Calculated properties

HSE06-D3(BJ)//r2SCAN+rVV10 with a CCSD(T) cluster correction gives the reaction O-SiH(NMe2)2* + OH → O-SiH(NMe2)(NMeCH2)* + H2O (hydrogen abstraction by a radical; following O-H* + SiH(NMe2)3 → O-SiH(NMe2)2* + HNMe2; the grafted Si is bonded to one O of the surface) on α-cristobalite SiO$_2$(101) with a single-silanol surface concentration of 4.9 × 10¹⁴ cm⁻² (periodic cell with a 1.63 nm² cross section) (remark: not checked against measurements; an electron probably moves, or a bond changes, on adsorption; the surface has already gained unpaired spins) a binding energy of the reactant to the surface (negative if bound) of -1.40 eV.